Computed values

monoclinic Sn3S2Se4 in C2/m by PET-OMAD-S+D3(BJ) (machine-learned potential) => average volume per atom 23 A^3/atom
trigonal Mg2CaSb2 in P-3m1, +2.4% biaxial (10-10) strain at constant perpendicular cell length by PET-MAD-S 1.6 (machine-learned potential) => ΔE vs. the undeformed cell 8.990 meV per atom, ⟨σ∥⟩ (tension positive) 2.031 GPa
cubic CoFe in Pm-3m, using the FePd cell parameters by PBE => net magnetization 2.4 μB/atom; vs measured: unstrained CoFe (Pm-3m): saturation moment per atom 2.4 μB (nearly complete atomic order)
Na3LiZn2S4 in Imm2 by r2SCAN => distance from lithium to the furthest atom in its first coordination sphere 2.337 Å
ordered SnS1.25Se0.75, two-dimensional (2D) nanosheet, uniaxial strain εyy = +0.5%, y in-plane and ⊥ shortest lattice vector by LDA => calculated minimum direct band gap 0.909 eV
monoclinic InAgCl4 in C2/m, biaxial ε∥ = -0.75%, (100) plane by PBE+D3(BJ) => average volume per atom 25 A^3/atom
hexagonal AlZr4N3 in P6_3/mmc by PET-OMat-S (machine-learned potential) => formation energy per atom -1.5 eV/atom
rhombohedral Sn2NaAs2 in R-3m, biaxial ε∥ = -0.5%, (0001) plane by PBEsol => strain along the (0001) plane normal 0.341 %
monoclinic NiPdPtCo in Pm by PBEsol => distance from nickel to the closest atom in its first coordination shell 2.582 Å, distance from nickel to the furthest atom in its first coordination sphere 2.739 Å
CaHBr, two-dimensional (2D) nanosheet by PBEsol => a-axis length 3.772 Å, separation of the outermost nuclei along the surface normal 5.246 Å
tetragonal VAlO4 in I-4m2 by PET-OMAD-S (machine-learned potential) (remark: without LO-TO splitting) => highest-frequency Γ mode without LO–TO splitting 731 cm-1
pyrochlore AgTaO3 in Fd-3m, +1.2% biaxial strain in the (110) plane by PBE (remark: doubtful) => hole effective mass (harmonic mean over directions) 1.111 m_e
Au2Pb in Fd-3m, +2% biaxial strain in the (001) plane by PET-OMat-S (machine-learned potential) (remark: without LO-TO splitting) => highest-frequency Γ mode without LO–TO splitting 167 cm-1
cubic Ga3V in Pm-3n, external pressure of 20 GPa by rSCAN (remark: not the ground state) => net magnetization 0.6 μB/atom
monoclinic NbAlO4, biaxial ε∥ = +3%, (100) plane by PET-OMAD-S (machine-learned potential) => ΔE vs. the undeformed cell 20.01 meV per atom, ⟨σ∥⟩ (tension positive) 8.668 GPa
Pb3Ti2SnO9 in Pm, +1% biaxial strain in the (001) plane by PBEsol => hole effective mass (harmonic mean over directions) 0.585 m_e, ΔE vs. the undeformed cell 1.609 meV per atom, ⟨σ∥⟩ (tension positive) 2.231 GPa
h-BN, -0.8% [11-20] uniaxial strain by PBE (remark: doubtful: the cell may not be fully relaxed) => hole effective mass (harmonic mean over directions) 0.942 m_e
HfTa2C3 in P-3m1, -2.4% biaxial strain in the (0001) plane by r2SCAN => DOS within ~0.2 eV of EF 0.266 states/eV per atom
trigonal NbTi5N6 in P-3m1 by r2SCAN => DOS within ~0.4 eV of EF 0.431 states/eV per atom
monoclinic CdAg2SiSe4 in C2 by PBEsol => a-axis length 8.394 Å, unit-cell parameter b 11.36 Å, c lattice constant 5.937 Å, crystal density 5.576 g cm⁻³, average nearest-neighbor distance ⟨dNN⟩ 2.421 Å
CoNiSi4 in R-3m, +2% biaxial strain in the (0001) plane by CHGNet 0.3.0 (machine-learned potential) => average volume per atom 13 A^3/atom
monoclinic Zr4S2SeTe5 in Pm by rev-vdW-DF2 => formation energy per atom -1.0 eV/atom
tetragonal NbAlSr2O6 in P4/mmm, -0.75% [100] uniaxial strain by r2SCAN (remark: doubtful) => hole effective mass (harmonic mean over directions) 1.359 m_e
trigonal ordered Al0.5Ga0.5N in P3m1, -1.5% [1-100] uniaxial strain by PBE => average volume per atom 11 A^3/atom
cubic Mg in Im-3m by PBEsol => DOS within ~0.2 eV of EF 0.424 states/eV per atom, mean carrier speed at the Fermi energy 11.27 10⁵ m/s, second-order elastic constant C11 35.45 GPa, second-order elastic constant C12 37.89 GPa, second-order elastic constant C44 32.01 GPa
trigonal WTiCs2I6 in P-3m1 by PBEsol => average volume per atom 36 A^3/atom
tetragonal RuZrSr2O6 in I4/m by MACE-MPA-0 (machine-learned potential) (remark: without LO-TO splitting) => highest-frequency Γ mode without LO–TO splitting 720 cm-1
Sb2SeTe2, sheet, +3% uniaxial strain along a shortest lattice vector, other dimensions held by PET-OMat-S (machine-learned potential) => ΔE vs. the undeformed cell 4.321 meV per atom, in-plane uniaxial stress (+ tensile, − compressive) 1.414 N/m
ordered W0.5Mo0.5Se2, two-dimensional (2D) nanosheet, both in-plane lattice constants changed by -0.8% by PBE => valence band maximum below the vacuum level 5.2 eV
YAgOS in P3m1 by SevenNet-l3i5 (machine-learned potential) => formation energy per atom -1.5 eV/atom
rhombohedral NbLiS3 in R3c by r2SCAN+D3(BJ)-ATM => me* 0.72 m_e
Sr2CaO3 in P-3m1 by WC+SOC => hole effective mass (harmonic mean over directions) 0.878 m_e